Simulation summary

Sc4PAsBiSb (P2/m) was studied in r2SCAN, where its mean atomic volume equals 22.7 Å³/atom.